DFT-PBEsol run on MoCo5Si4 (P4/mmm) finished: density of states within about 0.2 eV of the Fermi energy = 0.665 states/eV per atom, spin polarization around the Fermi energy = 0.53 %, G_Hill = 75.67 GPa, polycrystalline Young's modulus (Hill) = 206.2 GPa, C11 = 367.6 GPa, C12 = 139.5 GPa
DFT-r2SCAN run on Ta7Pt6 (R-3m), -0.5% uniaxial strain parallel to [11-20] finished: density of states within about 0.4 eV of the Fermi energy = 0.654 states/eV per atom, total energy per atom referenced to zero strain = 0.549 meV atom⁻¹, axial stress under uniaxial loading (tensile positive) = -2.126 GPa
DFT (LDA) run on CsRbNaYCl6 (F-43m) finished: mean atomic volume = 27.3 A^3/atom
SCAN+rVV10 run on half-Heusler TiPtGe (F-43m), +3.6% shear strain between [001] and [110] (remark: doubtful) finished: average electron effective mass = 0.58 mₑ
N12 run on InAl2BP4 (Imm2) (remark: doubtful: the average over energy may be far from the value at the Fermi level itself, and can even change the other way) finished: density of states within about 0.2 eV of the Fermi energy = 0.368 states/eV per atom
DFT-HSE06 run on InGaWO6 (P-31c), -1% uniaxial strain parallel to [0001] finished: mean atomic volume = 11.3 A^3/atom
DFT (LDA) run on Ti3Cr2 (R-3m) finished: density of states within about 0.2 eV of the Fermi energy = 1.015 states/eV per atom
DFT (LDA) run on ZnNbVO6 (Cm), -2% uniaxial strain along [100] finished: hole conductivity effective mass (directional harmonic mean) = 1.563 mₑ
PET-MAD-S 1.6 (machine-learned potential) run on Ag2AlSbSe4 (Cmme) (remark: without LO-TO splitting) finished: highest Γ-point phonon frequency = 345 cm^-1
SCAN+rVV10 run on Ta5TiGa2C2 (Amm2) finished: mean atomic volume = 14.2 A^3/atom
DFT-HSE06 run on titania(B) finished: calculated Eg (direct) = 4.635 eV [experimental value: TiO2 (anatase, I41/amd): smallest direct gap = 3.5 eV]
DFT-PBEsol run on VTaSiC3 (P3m1), +0.5% uniaxial strain parallel to [1-100] finished: mean atomic volume = 11.8 A^3/atom